DFT results

At the SevenNet-0 (machine-learned potential) level, Sc5Fe4Cu [P4/mmm] (remark: without LO-TO splitting) shows a top zone-centre optical mode of 226 1/cm.
At the MACE-MPA-0 (machine-learned potential) level, cubic SnC2N4 [#224] (remark: without LO-TO splitting) shows a top zone-centre optical mode of 2321 1/cm.
At the DFT-PBEsol level, tetragonal Li4HfS4 [#121] (remark: without LO-TO splitting) shows a top zone-centre optical mode of 448 1/cm.
At the MACE-MPA-0 (machine-learned potential) level, rhombohedral Sc5SeO4 [#166] (remark: without LO-TO splitting) shows a top zone-centre optical mode of 359 1/cm.
According to DFT-PBEsol, MgZnS2 [P-4m2] (+1.5% biaxial strain in the (001) plane) (remark: without LO-TO splitting) has a top zone-centre optical mode of 348 1/cm.
At the PET-OMat-S (machine-learned potential) level, tetragonal Nb5MnAu4 [#123] (remark: without LO-TO splitting) shows a top zone-centre optical mode of 212 1/cm.
According to PET-MAD-S 1.6 (machine-learned potential), tetragonal AuBGeS4 [#82] (remark: without LO-TO splitting) has a top zone-centre optical mode of 625 1/cm.
According to PET-OMat-S (machine-learned potential), monoclinic MnOsSi2 [#4] (remark: without LO-TO splitting) has a top zone-centre optical mode of 458 1/cm.
According to HSEsol, cubic NiIn4 [#229] (remark: without LO-TO splitting) has a top zone-centre optical mode of 224 1/cm.
According to DFT-PBEsol, tetragonal NaPb2GaO4 [#121] (remark: without LO-TO splitting) has a top zone-centre optical mode of 582 1/cm.
At the PET-OMAD-S (machine-learned potential) level, tetragonal V3Pt4 [#139] (remark: without LO-TO splitting) shows a top zone-centre optical mode of 289 1/cm.
According to SevenNet-0 (machine-learned potential), monoclinic Ni4Sn3In [#8] (remark: without LO-TO splitting) has a top zone-centre optical mode of 208 1/cm.